PBEsol predicts that Na3PuO4 in Fmmm (+2.4% biaxial strain in the (001) plane) (remark: doubtful: the result may have an error that comes from the set-up or the analysis) has a longest Na–X distance (X = first-shell neighbor) of 2.466 angstrom.